| Formula | Symmetry | System | Method | Remark | Result |
|---|---|---|---|---|---|
| Hg$_{2}$Zn$_{5}$S$_{6}$Te | #160 | - | r²SCAN | - | calculated energy of the lowest unoccupied state relative to the highest occupied state 0.022 eV |
| orthorhombic perovskite lead zirconium oxide | #55 | P on the O site (P$_\text{O}$) (site 5 of 5), site fraction 1/24 | HISS | - | calculated energy of the lowest unoccupied state relative to the highest occupied state 1.288 eV; M$_{tot}$ per cell 1 μB; maximum site-projected spin moment 0.503 μB |
| ZnSnO3 | R32 | neutral Sn interstitial, 40-atom cell | DD-r2SCANH | - | calculated energy of the lowest unoccupied state relative to the highest occupied state 2.215 eV |
| TaNbP2 | Pc | S substituting for P (next to 4 Nb and 2 Ta), 6.25% S | HSE06 | doubtful: the cell isn't fully relaxed | calculated energy of the lowest unoccupied state relative to the highest occupied state 0.000 eV |
| Rb$_{2}$Ag$_{4}$S$_{3}$ | #12 | Br on the S site (Br$_\text{S}$) (site 3 of 3), site fraction 1/12 | GGA-PBEsol | - | calculated energy of the lowest unoccupied state relative to the highest occupied state 0.000 eV |
| MnSn$_{4}$Te$_{5}$ | #79 | - | r²SCAN | not the ground state | calculated energy of the lowest unoccupied state relative to the highest occupied state 0.000 eV |
| Pt$_{5}$S$_{4}$Se$_{6}$ | #164 | neutral Se vacancy defect (Vac$_\text{Se}$) (site 3 of 3), 60-atom host supercell | HSE06+D3(BJ) | - | calculated energy of the lowest unoccupied state relative to the highest occupied state 0.039 eV |
| tantalum monoarsenide | #109 | Cd on the Ta site (Cd$_\text{Ta}$), 25% Cd doping | HSE06 | - | calculated energy of the lowest unoccupied state relative to the highest occupied state 0.000 eV |
| orthorhombic LaGaO3 | Pnma | Co substituting for Ga, 1 in 8 | GGA-PBEsol | doubtful: two programs disagree under PBEsol | calculated energy of the lowest unoccupied state relative to the highest occupied state 0.057 eV |
| Hg4Zn2Se3Te3 | Pm | Ga substituting for Hg (site 4 of 4), 1 in 8 | r2SCAN+rVV10 | - | calculated energy of the lowest unoccupied state relative to the highest occupied state 0.000 eV |
| Fr$_{2}$AsCl$_{5}$ | #107 | neutral Cl vacancy defect (Vac$_\text{Cl}$) (site 2 of 2), 32-atom host supercell | HSE06 | - | calculated energy of the lowest unoccupied state relative to the highest occupied state 2.114 eV; M$_{tot}$ per cell 1 μB; maximum site-projected spin moment 0.403 μB |
| Pb$_{2}$Ti$_{4}$O$_{9}$F$_{2}$ | #12 | neutral Pb vacancy defect (Vac$_\text{Pb}$), 34-atom host supercell | HSE06 | - | calculated energy of the lowest unoccupied state relative to the highest occupied state 2.237 eV |
| Sr$_{2}$UCu$_{2}$S$_{5}$ | #12 | - | CAM-B3LYP | - | calculated energy of the lowest unoccupied state relative to the highest occupied state 4.268 eV; maximum site-projected spin moment 1.875 μB |
| NaAuS$_{2}$O$_{8}$ | #14 | - | HSEsol | - | calculated energy of the lowest unoccupied state relative to the highest occupied state 3.418 eV |
| Cu$_{2}$CdIn$_{2}$Se$_{5}$ | #1 | - | GGA-PBEsol | - | calculated energy of the lowest unoccupied state relative to the highest occupied state 0.000 eV |
| MgGa$_{2}$Te$_{4}$ | #166 | - | LDA | - | calculated energy of the lowest unoccupied state relative to the highest occupied state 0.000 eV |
| Cd3Zn3S4Te2 | P3m1 | Sb substituting for Te (site 2 of 2), 1 in 8 | GGA-PBEsol | doubtful: the moment doesn't fit the electron count, so bands are partly filled on this k-mesh | calculated energy of the lowest unoccupied state relative to the highest occupied state 0.000 eV |
| Ta$_{3}$S$_{5}$ | #1 | Cl on the S site (Cl$_\text{S}$) (site 10 of 10), 5% Cl doping | GAM | - | calculated energy of the lowest unoccupied state relative to the highest occupied state 0.000 eV |
| Ge$_{7}$S$_{3}$Se$_{4}$ | #8 | neutral S vacancy defect (Vac$_\text{S}$) (site 1 of 3), 42-atom host supercell | r²SCAN | - | calculated energy of the lowest unoccupied state relative to the highest occupied state 0.140 eV |
| cadmium(II) oxide | #156 | In on the Cd site (In$_\text{Cd}$) (site 2 of 6), site fraction 1/24 | r²SCAN | - | calculated energy of the lowest unoccupied state relative to the highest occupied state 0.000 eV |
| NaHCN2 | Pbcm | Ga substituting for C, 1 in 8 | LDA | - | calculated energy of the lowest unoccupied state relative to the highest occupied state 0.316 eV |
| Al$_{3}$B$_{3}$As$_{4}$Sb$_{2}$ | #156 | - | M06-SX | - | calculated energy of the lowest unoccupied state relative to the highest occupied state 0.140 eV |
| UCu$_{2}$P$_{2}$O$_{10}$ | #12 | - | HISS | - | calculated energy of the lowest unoccupied state relative to the highest occupied state 5.008 eV; maximum site-projected spin moment 0.814 μB |
| ZnIn2S4 | - | Cd substituting for In (4-fold site) in a sheet, 1 in 8 | HSE06 | - | calculated energy of the lowest unoccupied state relative to the highest occupied state 0.000 eV |
| KBaSb | F-43m | Te substituting for Sb, 1 in 8 | LDA | - | calculated energy of the lowest unoccupied state relative to the highest occupied state 0.000 eV |
| MnAlB | #12 | neutral Al vacancy defect (Vac$_\text{Al}$), 36-atom host supercell | SOGGA | - | calculated energy of the lowest unoccupied state relative to the highest occupied state 0.000 eV |
| TiClI$_{2}$ | #63 | - | r2SCAN+D3(BJ) | - | calculated energy of the lowest unoccupied state relative to the highest occupied state 0.155 eV; calculated widest DOS gap near the Fermi level E$_{F}$ 0.203 eV |
| Ge$_{5}$Si$_{3}$ | #115 | Sb on the Ge site (Sb$_\text{Ge}$) (site 3 of 3), site fraction 1/20 | HSE06 | - | calculated energy of the lowest unoccupied state relative to the highest occupied state 0.000 eV |
| La$_{2}$ZnCrO$_{6}$ | #148 | neutral La vacancy defect (Vac$_\text{La}$), 40-atom host supercell | GGA-PBEsol | - | calculated energy of the lowest unoccupied state relative to the highest occupied state 0.000 eV |
| In$_{3}$Al$_{3}$N$_{4}$P$_{2}$ | #1 | Ge on the P site (Ge$_\text{P}$) (next to 4 Al), site fraction 1/4 | GGA-PBEsol | - | calculated energy of the lowest unoccupied state relative to the highest occupied state 0.000 eV |
| Ba2VO4 | P21/c | Se substituting for O (site 3 of 4), 1 in 16 | B3PW91 | - | calculated energy of the lowest unoccupied state relative to the highest occupied state 2.297 eV; M$_{tot}$ per cell 4 μB; maximum site-projected spin moment 0.893 μB |
| Al3N2P | Cm | neutral P vacancy (site 1 of 2), 36-atom cell | GGA-PBEsol | - | calculated energy of the lowest unoccupied state relative to the highest occupied state 0.000 eV |